formula, space group, case, functional, remark, result
Au2 Ba1 Ca2, "I4/mmm, no. 139", -, r2SCAN, -, electronic density of states near the Fermi level (within about 0.4 eV) 0.703 states/eV per atom
(010)-oriented Ir1 Ti3 surface, "Immm, no. 71", 6.6 Å film, r2SCAN, -, mean nearest-neighbor separation 2.595 angstrom; vertical distance between the film's topmost and bottommost nuclei 4.587 angstrom; min. internuclear distance 2.547 angstrom
SrAu2Ag2, I4/mmm, "(100) surface, 8.3 Å film", rev-vdW-DF2, -, work function Φ 3.74 eV
(110)-oriented As4 La5 S1 surface, "I4/mmm, no. 139", 6.1 Å film, PET-OMat-S (machine-learned potential), -, surface formation energy 0.56 J/m²
(110)-oriented Co1 Ni2 Zn1 surface, "P4/mmm, no. 123", 7.1 Å film, optPBE-vdW, -, net magnetization 0.60 μ_B/atom
Mg2 Mn1 Se3, "Cm, no. 8", "neutral Mg vacancy, 30-atom cell", PBEsol, not the ground state; doubtful: it relaxed to a cell whose proportions differ from the given one's by over 8%, total spin moment per cell 23 Bohr magnetons; maximum site-projected spin moment 3.979 Bohr magnetons
(11-20)-oriented Co1 Fe2 Ni3 surface, "P-3m1, no. 164", 7.4 Å film, r2SCAN, -, work function Φ 4.20 eV
Cu1 Mg1 Sb1, "P63mc, no. 186", -, r²SCAN+SOC, doubtful: it includes the strain energy of another functional's geometry, E_form -0.26 eV per atom
chalcopyrite copper aluminum sulfide, -, "Hg replacing Cu, 10% Hg", r2SCAN, -, "lattice parameter along the a axis 5.358 angstrom; unit-cell parameter c 10.52 angstrom; ⟨d_NN⟩ (dopant site, 4-fold coordination) 2.696 angstrom; relative change in volume per atom 2.851 %"
CuAl2-type Ta2Ni, -, "Li replacing Ni, 1 in 8", SevenNet-l3i5 (machine-learned potential), -, ΔE_sub 2.35 eV
B2PAs, I-42d, "(110) surface, 6.6 Å film", PBEsol, -, VBM depth below vacuum 5.52 eV
Bi2O2Se (bismuth oxyselenide), "C2/c, no. 15", -, PBEsol, without LO-TO splitting, highest-frequency Γ mode without LO–TO splitting 461 1/cm